Within r²SCAN with spin–orbit coupling, Pd$_6$Mn$_5$Ge (space group #12) is found to have a magnetocrystalline anisotropy K of 0.069 MJ/m³, a magnetocrystalline anisotropy (MCA) of 0.015 meV per magnetic atom, a magnetocrystalline anisotropy field μ₀H_A of 0.62 T, a magnetic hardness parameter of 1.05 and a theoretical maximum energy product of 15 kJ/m³.
F on O's site next to interstitial H in α-quartz GeO2 (space group P3121) was studied in HSE06, where its ε(2+/0) − E$_v$ equals 3.46 eV and its E$_c$ − ε(2+/0) equals 2.09 eV.